First-principles data

ordered CsMgP<sub>0.5</sub>As<sub>0.5</sub> (P4mm); r²SCAN (remark: doubtful); hole mass (harmonic mean over directions): 0.824 m_e
Cu<sub>3</sub>PSSe<sub>3</sub> (Cm); r²SCAN+D4+SOC; hole mass (harmonic mean over directions): 0.263 m_e
PbZn<sub>3</sub>Se<sub>2</sub>Te<sub>2</sub> (R3m); r²SCAN+rVV10; hole mass (harmonic mean over directions): 0.389 m_e
CaHN (Pnma); vdW-DF-cx; hole mass (harmonic mean over directions): 0.601 m_e